First-principles data

GGA-PBEsol predicts that CuScOS (space group P4/nmm) has a V/N of 13.2 A^3/atom. r²SCAN gives MgRh6Sb6Sr4 (space group Im-3m, no. 229) a V/N of 22.4 A^3/atom. GGA-PBEsol gives CaNPt (space group P4/mmm, no. 123) a V/N of 16.2 A^3/atom. r²SCAN predicts that TiAu4 (space group I4/m) has a V/N of 16.9 A^3/atom.